DFT results

With r2SCAN, we obtain for In4As3Bi (P-43m) a volume of 31 Å³ per atom.

Calculations on Pt2B (P63/mmc) with vdW-DF3-opt2 yield a density of states within about 0.2 eV of the Fermi level of 0.574 states/eV per atom.

Calculations on RuLaCa2Sr (P4/mmm) with HSE06 (remark: without LO-TO splitting) yield a top optical phonon of 182 cm⁻¹.

With HSE06, we obtain for Ag2SrSe2 (P-3m1) (same cell size and shape as SrAg2S2) a calculated smallest direct gap of 1.621 eV.

Calculations on ScRbO2 (P63/mmc) (under an applied pressure of 1.5 GPa) with G0W0+BSE yield a binding energy of the lowest direct exciton of 0.585 eV and a refractive index at 589 nm with excitons of 2.026.

Calculations on SnCu5 (C2) with PBEsol yield a density of states within about 0.2 eV of the Fermi level of 0.287 states/eV per atom, a Drude plasma energy (mean over directions) of 6.753 eV and a resistivity times mean free path, ρλ (mean over directions) of 9.818 10⁻¹⁶ Ω m².

With PBEsol, we obtain for CsAuZnTe2 (Cmme) a bulk modulus of 19 GPa.

With LAK, we obtain for HgMg3SSe3 (Amm2) a hole mass (harmonic mean over directions) of 0.487 m_e.